{"compound": "the reaction SiHCl3* → SiCl3* + H* on Si-terminated C54-TiSi2(111) precovered with 13.2 F per nm²", "system": "1.36 nm² cell", "method": "r²SCAN+rVV10//rev-vdW-DF2", "remark": "the same calculation in rev-vdW-DF2 missed its lab check on clean surfaces' barriers; the barrier may be too high, as the path starts above the reactants' lowest state; the surface itself rearranges; counts from the reactant's rearranged layer; the top may be too high, as its layer is in a higher form than the reactant's; the search may have missed a lower arrangement of the layer; may include a further rebuilding of the surface; the layer is metastable; the clean surface's value is doubtful", "change in transition-state energy from the clean surface, with both energies relative to the gas [eV]": 2.36}
{"compound": "amorphous 1:4:1 indium-gallium-zinc oxide", "system": "Ga atom (bonded to 4 O; 3.12 Å from the defect) at an O vacancy holding one H (charge -1; as H on metal; the missing O was bonded to 1 In, 1 Ga and 1 Zn; nearest metals Ga at 1.5 Å, In at 1.8 Å, Zn at 2.3 Å, In at 3.4 Å and Ga at 3.6 Å)", "method": "HSE06 on r²SCAN geometries", "remark": "such values missed their lab check; a learned potential made the glass; metals trap two of the electrons, and in HSE06 such forms are almost never as stable as charge +1", "quadrupole interaction constant C_Q of the ⁷¹Ga nucleus [MHz]": -17.8}
{"compound": "amorphous 5:1:3 indium-gallium-zinc oxide", "system": "In atom (with a share of the trapped electrons; neighbours O at 2.08, 2.10, 2.14 and 2.25 Å; nearest metal In at 2.84 Å; 4.87 Å from the defect) at interstitial H (charge -1; as a hydroxyl; nearest metals In at 2.5 Å, In at 2.5 Å, Zn at 2.5 Å, In at 2.6 Å and In at 2.7 Å)", "method": "HSE06 on r²SCAN geometries", "remark": "such values missed their lab check, which had only other elements; a learned potential made the glass; it may ionize in a larger cell; metals trap two of the electrons, and in HSE06 such forms are almost never as stable as charge +1; includes a lasting rearrangement of the glass", "¹¹⁵In NMR quadrupolar coupling parameter C_Q [MHz]": -98, "η (EFG)": 0.71}
{"compound": "m-ZrO₂", "system": "N-Ga pair (N_O–Ga_Zr), charge +1, spin 1/2, on the O site with 3 Zr at a mean 2.09 Å, about C1 symmetry, nucleus: Zr with 7 O at 2.02 to 2.37 Å, 3.29 Å from the atom with the most spin", "method": "DD-PBE0 on HSE06 geometries", "remark": "this charge is never the stable one", "quadrupolar coupling constant of ⁹¹Zr [MHz]": 38.5, "spin density integrated over the atom's Voronoi cell [electrons]": 0.009}
{"compound": "the reaction CH2* → CH* + H* on Al/Cu-terminated θ-CuAl2(101)", "method": "RPBE//rev-vdW-DF2", "reaction barrier measured from the adsorbed reactant [eV]": 1.21}
{"compound": "hydroxylated monoclinic HfO2(-111), with 2.3 terminal OH and 2.3 bridging OH per nm²", "system": "reaction O-H* + Si(OEt)4 → O-Si(OEt)3* + EtOH (first ligand exchange), 1.31 nm² cell", "method": "ωB97M-V//r²SCAN+rVV10", "remark": "r2SCAN+rVV10 missed its lab check on barriers; the path ends above the lowest product, and the step's own rise may be far lower", "effective energy barrier including the desorption step (largest climb from any state to any later state) [eV]": 0.97}
{"compound": "reaction Rh(EtCp)(cod)* + O* → Rh(cyclo[CH2CH2CHCHCH2CHCHCH])(EtCp)* + OH* on Rh(111) precovered with 7.6 O per nm²", "system": "1.57 nm² cell, cod: 1,5-cyclooctadiene", "method": "rev-vdW-DF2", "remark": "this method missed its lab check on clean surfaces' barriers; the layer has a lower arrangement that the search missed; the layer rearranges into a higher form than its reference, and a lower one may exist; the search may have missed a lower arrangement of the layer; it binds differently on the clean surface; the clean surface's cell may differ in width", "change in transition-state energy from the clean surface, with both energies relative to the gas [eV]": 0.56}
{"compound": "bare WC(0001), ending in W", "system": "ordered monolayer of the carboxylic acid C9H18O2 (R-COOH → RCOO* + ½ H2, R = octyl), 3.9 molecules per nm², 2 per cell", "method": "optB88-vdW on rev-vdW-DF2 geometries", "remark": "not checked against measurements; noisy by about 0.05 eV", "work function Φ of the uncoated substrate [eV]": 5.10}
{"compound": "β-Si₃N₄(0001) with surface densities of 6.0 nm⁻² for NH₂ and 6.0 nm⁻² for NH", "system": "band of the bend of NH bonded to two Si (the 3rd highest in wavenumber of 3 such; one mode per cell) at the reacting site after the step N-HfCl3* + NH3 → N-HfCl2(NH2)* + HCl (earlier: HfCl4 binds at N-H and loses Cl as HCl), 1.5 nm² surface cell", "method": "DFT (PBEsol)", "remark": "not checked against measurements; the product may have lower forms; less sure, as it couples to atoms that were held", "infrared intensity I⊥ (per cell, field perpendicular to the surface plane) [km/mol]": 4.2}
{"compound": "hydroxylated (101) face of α-cristobalite SiO₂ with 4.9 OH nm⁻² present as single silanols", "system": "band of the bend of OH bonded to Si (mixed with the Si-O stretch of OH bonded to Si; one mode per cell) at the reacting site after the step O-MoCl4* + H2S → O-MoCl3(SH)* + HCl (earlier: MoCl5 binds at O-H and loses Cl as HCl), 1.6 nm² surface cell", "method": "r²SCAN+rVV10", "remark": "not checked against measurements; the product may have lower forms", "infrared intensity I⊥ (per cell, field perpendicular to the surface plane) [km/mol]": 4.8}
{"compound": "initially clean TiN(100) with 8.4 H atoms added per nm²", "system": "recoil ejection of TiH from the surface, centre-of-mass kick of 8.8 eV on TiH along the outward normal, anchored by 4 Ti-N and 1 Ti-H bonds, Ti lying 2.78 Å under the highest atom, 0.71 nm² cell, 0 K, one trajectory", "method": "r²SCAN molecular dynamics", "backward pull on the TiH unit 108.99 fs into the trajectory [eV/Å]": 0.50, "backward pull on the TiH unit 138.99 fs into the trajectory [eV/Å]": 0.34, "backward pull on the TiH unit 174.99 fs into the trajectory [eV/Å]": 0.25, "backward pull on the TiH unit 216.99 fs into the trajectory [eV/Å]": 0.16}
{"compound": "adsorbate-free Ag(111) surface", "system": "ordered monolayer of the phosphonic acid C18H39O3P (R-PO(OH)2 → RPO3* + H2, R = octadecyl), molecules packed at 4.63 per nm², 1 to a cell", "method": "rev-vdW-DF2", "remark": "not checked against measurements", "per-molecule reaction energy ΔEr (from the uncoated surface and gaseous reactant, ΔEr < 0 favorable) [eV]": -1.00, "area-normalized reaction energy with respect to the uncoated substrate and the vapor (negative values favorable) [eV/nm²]": -4.7, "work function Φ of the uncoated substrate [eV]": 4.77}
{"compound": "In vacancy close to the interface between Al₂O₃ and the In-terminated InP(001) surface", "system": "1.2 Å into the InP from interface 1, the upper cation-terminated (001) face of InP against Al2O3, at a site bonded to 2 O + 2 P, Fermi level at the VBM of InP, against tetragonal In", "method": "HSE06 hybrid DFT", "remark": "one site in one model; a hybrid's energy for a metal is a doubtful reference; not checked against measurements", "E_form(q = -1) [eV]": 3.38, "E_form(q = -2) [eV]": 5.11, "E_form(q = -3) [eV]": 6.73}
{"compound": "initially bare rutile SnO2(110), after adsorbing 9.3 H per nm²", "system": "1.29 nm² cell", "method": "r²SCAN+rVV10", "remark": "a rebuilt layer, which a real surface needn't reach; sensitive to the slab's thickness", "mean Bader charge before modification of surface O bonded to 1 H of the added atoms [e]": -1.25, "mean Bader charge of surface O bonded to 1 added H, after modification [e]": -1.27, "average backbond length to Sn before the modification for surface O bound to 1 of the added H (intact backbonds only) [Å]": 2.019, "dbb(O–Sn), mean over intact back bonds, after modification, surface O bonded to 1 added H [Å]": 2.133}
{"compound": "the aqueous cleavage of the Zr-O bond of Zr(OH)3-OZr(OH)3 (a cluster model of ZrO2) by H3PO4", "system": "2 further explicit waters, etchant at 1 mol/L, a path on which the metal first binds the new group", "method": "ωB97M-V/C-PCM//B3LYP-D4", "remark": "this method missed its lab check; includes the metal's uptake of water; the metal may hold too few waters; forms with a further bridge, which can be much lower, were left out", "Gibbs energy change ΔG for forming the prereaction complex from the separated reactants at 25 °C [kJ mol⁻¹]": -76.1, "Gibbs free energy change at 25 °C from the separated reactants to transition state 1 (Zr-O bond-forming step) [kJ mol⁻¹]": -96.9, "ΔG for forming the first intermediate, with the bond unbroken and a new non-water ligand on the metal, from the separate reactants at 25 °C [kJ mol⁻¹]": -133.5, "free energy of the hydrogen-transfer transition state TS2 with respect to the isolated reactants at 25 °C [kJ mol⁻¹]": -114.1, "free energy of intermediate 2, with the bond unbroken and a new non-aqua ligand on the metal centre, relative to the isolated reactants at 25 °C [kJ mol⁻¹]": -126.7, "TS3 free energy referenced to the free reactants (Zr-O bond making, 25 °C) [kJ mol⁻¹]": -143.7}
{"compound": "the reaction SiCl4* → SiCl3* + Cl* on Si-terminated ZrSi2(021) (axes c < a < b)", "method": "RPBE//rev-vdW-DF2", "remark": "DFT didn't follow the whole path; the reactant is unbound in this method, so this means little", "reaction barrier measured from the adsorbed reactant [eV]": 0.73}